Simulation summary

Compound & Space group & System & Method & Remark & Result \\
\hline
Bi1 O6 Pb2 Sc1 & Fm-3m & - & GGA-PBEsol & without LO-TO splitting & top optical phonon 753 cm-1 \\
RuC & Immm & - & PET-MAD-S 1.6 (machine-learned potential) & - & volume 10.6 Å³/atom \\
Pb3Sn2SSe4 & R3m & - & MACE-MPA-0 (machine-learned potential) & - & energy of formation -0.51 eV/atom \\
Al3 Co1 Ti2 & Cmmm & - & MACE-MPA-0 (machine-learned potential) & without LO-TO splitting & top optical phonon 371 cm-1 \\
ordered Mg0.25Cd0.25Hg0.5S & Pmm2 & constrained to the MgCdHg2Se4 lattice & r²SCAN & - & shear modulus (Hill average) 18.60 GPa; Young's modulus (Hill average) 46.42 GPa; Poisson's ratio (Hill average) 0.248; longitudinal speed of sound in a polycrystal 3.385 km/s; transverse speed of sound in a polycrystal 1.960 km/s \\
In1 Nb1 Ru1 Sc1 & P4mm & +1.6% [100] uniaxial strain, lateral dimensions fixed & mTASK & - & calculated band gap 0.00 eV \\
C4H4N8O2 & P2_1/c & under 4.5 GPa & rVV10 & - & lowest optical phonon at the zone centre (negative if imaginary) 71.55 cm⁻¹ \\
ordered Sn4BiAs0.5P1.5 & Pm & - & HSE & - & calculated band gap 0.00 eV \\